First-principles data

* triclinic C7H8CuIN2O2 [P-1]: r²SCAN+rVV10 shortest N–H distance 1.01 Å, shortest H–C distance 1.08 Å, shortest C–O distance 1.22 Å, shortest N–C distance 1.35 Å, shortest C–C bond length 1.37 Å, shortest N–Cu distance 1.99 Å
* SrLaMn2O6 [Imm2]: r²SCAN+U shortest Mn–O distance 1.93 Å, shortest La–O distance 2.47 Å, shortest Sr–O distance 2.52 Å
* monoclinic Ca2IrSn2 [C2/m]: r2SCAN meta-GGA shortest Ir–Sn distance 2.64 Å, shortest Ca–Ir distance 3.12 Å
* RhInSb [F-43m]: r2SCAN meta-GGA shortest Rh–In distance 2.75 Å, shortest Rh–Sb distance 2.75 Å
* monoclinic Ag3BiF6 [P2_1/c]: r2SCAN meta-GGA shortest Bi–F distance 2.26 Å, shortest Ag–F distance 2.37 Å
* triclinic K3V5S10 [P1]: r2SCAN meta-GGA shortest V–S distance 2.31 Å, shortest K–S distance 3.04 Å
* Li3Y2NpSe6 [C2/m]: r2SCAN meta-GGA shortest Li–Se distance 2.80 Å, shortest Y–Se distance 2.86 Å, shortest Np–Se distance 2.93 Å
* antiperovskite Sr3PbO [Pm-3m]: r²SCAN+rVV10 shortest Sr–O distance 2.57 Å, shortest Sr–Pb distance 3.63 Å